Simulation summary

Crystal; Space group; Functional; Absorption of a small sphere in water (400 to 700 nm) [μm²/μm³]; Absorption of a small sphere in water (700 to 1350 nm) [μm²/μm³]
Sr3Au2In9; #71; r2SCAN; 13; 3.9
HfFe4Sn; #216; r2SCAN; 13; 3.5
MgPdPtIn; #216; r2SCAN; 33; 2.4
Y4GaSn3; #25; r2SCAN; 14; 7.8
YPtCu; #63; r2SCAN; 19; 6.1
Sc8P3NS4; R-3m; r2SCAN; 13; 20
KBaHg6; #187; r2SCAN; 26; 10
Ti3V2Si3; #193; r2SCAN; 14; 3.6
ScHfRh2; P4/mmm; r2SCAN; 19; 7.8
Zr6Rh5Au; #71; r2SCAN; 20; 4.8
YNiIr2Si2; #74; r2SCAN; 14; 5.2
Ca2Cu3Zn; Fmmm; r2SCAN; 26; 8.3
Rh5GeSi2; #55; r2SCAN; 14; 4.4
BaLa2Ga6; #191; r2SCAN; 14; 6.5
Sm3Rh2; #148; r2SCAN; 12; 4.7
lanthanum disilicide; #12; r2SCAN; 14; 6.0
La2PbSb; #63; r²SCAN+rVV10; 13; 5.5
Zr8Co2Ru; #12; r2SCAN; 11; 3.9
SrCuAuSi2; #119; r2SCAN; 18; 9.9
BaMg; #74; r2SCAN; 28; 8.4
Y2FeB6; #55; r2SCAN; 13; 3.6
NbAl10; #227; r2SCAN; 9.2; 2.6
Sr3RuC4; #12; r2SCAN; 20; 7.0
CaRu2Ge2; #70; r2SCAN; 14; 6.7